Simulation summary

IrPt5Pd4Si5 (space group C2, No. 5), far pair / GGA-PBEsol (remark: doubtful: the cells may differ in a second way, such as a distortion that only some of them made, so their differences needn't come from the stated change) / pair association energy (negative favors association) -0.144 eV
ZrRhAs (space group F-43m, No. 216), (110) surface, 8.5 Å film / PET-OMat-S (machine-learned potential) / γ_surf 1.56 J/m2
wurtzite-derived ZnSiN2 / vdW-DF-C09 / calculated widest band gap in the vicinity of the Fermi level 3.592 eV / calculated gap between the highest occupied and lowest unoccupied levels 3.592 eV
Y2PTe (space group P6_3/mmc, No. 194), (11-20) surface, 4.1 Å film / r2SCAN+SOC / density of electronic states g(E) within roughly 0.2 eV on either side of the Fermi level 0.516 states/eV per atom
HfCu2Si2 (space group I4/mmm, No. 139) / PET-MAD-S 1.6 (machine-learned potential) / E_form -0.40 eV atom⁻¹
BeTlSbCl6 (space group P3, No. 143) / HSE / calculated minimum direct band gap 4.780 eV / direction-averaged hole mass m_h (harmonic mean) 2.130 m_e
HfLi2Au2Hg (space group Cm) / vdW-DF-cx / density of electronic states g(E) within roughly 0.4 eV on either side of the Fermi level 0.383 states/eV per atom
AuCu3In (space group Imma, No. 74) / GGA-PBEsol / volume per atom 14.4 Å^3/atom